isolated Al adatom at the A-type step (square microfacet) of Ag(111) by transition-state theory on r2SCAN+rVV10 (remark: this method missed its lab check on barriers; the adatom is metastable, as it's lower once it enters or rearranges the surface; the prefactor is assumed, and may be tenfold off; only a scale, as the barrier is under 3 kT) -> single-path rate of adatom descent at the step via atomic exchange at 25 °C 1.7e+12 s⁻¹, single-path rate of adatom descent at the step via atomic exchange at 100 °C 1.9e+12 s⁻¹, single-path rate of adatom descent at the step via atomic exchange at 250 °C 2.1e+12 s⁻¹, single-path rate of adatom descent at the step via atomic exchange at 400 °C 2.2e+12 s⁻¹